{"compound": "hafnium diboride (HfB₂)", "space_group": "P6/mmm", "system": "chromium diffusion by exchange with a vacancy, at a Hf lattice site with a paired Hf vacancy, rich limits bounded by the pure elements or by spontaneously forming vacancies, no competing compounds included", "method": "RPBE on r2SCAN geometries", "remark": "the same calculation in r2SCAN missed its lab check; may not be converged with the cell's size; diffusion in real samples may be far faster", "diffusion activation energy at the equilibrium vacancy concentration under Hf-rich conditions [eV]": 9.48, "diffusion activation energy at the equilibrium vacancy concentration under B-rich conditions [eV]": 6.55}